Computed values

According to r²SCAN, SrRh6Bi4 [P-6m2, #187] has a mass per unit volume of 11.65 g/cm^3, an E_compound − E_competing phases of 62 meV/atom, an E_coh per atom of 4.19 eV/atom and a DOS at EF of 0.51 per eV per atom. At the HSE level, Hg2As3Cl [C2/c, #15] shows a calculated Eg of 1.54 eV. At the GGA-PBEsol level, CaSnH [P4/nmm] shows a logarithmically averaged phonon energy ħω_log of 9.6 meV, a London penetration depth λL in the clean limit of 46 nm, an intrinsic coherence length ξ0 of 4854 nm and a λ⟨ω²⟩ of 117 meV². According to HSE, La4O5F2 [R-3m] has a calculated smallest direct band-gap energy Eg,dir of 5.60 eV.